{"formula": "amorphous InGaZnO₄ with a surface OH density of 6.9 nm⁻²", "case": "O atom (in C2H7O3Sn; bonded to C and Sn, and to Zn of the surface; accepting an H bond from O) of the adsorbed product of the step O-Sn(OMe)3* + H2O → O-Sn(OH)(OMe)2* + MeOH (earlier: Sn(OMe)4 monomer binds at O-H and loses OMe as MeOH), coverage 0.86 per nm²", "xc": "r2SCAN+rVV10", "remark": "one small patch, and a learned potential made the glass; the surface is metastable, as it has a lower form; the product may have lower forms", "bond length O-C [Å]": 1.43, "bond length O-Sn [Å]": 2.09, "bond length O-Zn (to the surface) [Å]": 2.12, "hydrogen-bond length from H to its acceptor (accepted from O) [Å]": 2.09, "height above the adsorbate-free surface's top heavy atom [Å]": 0.4}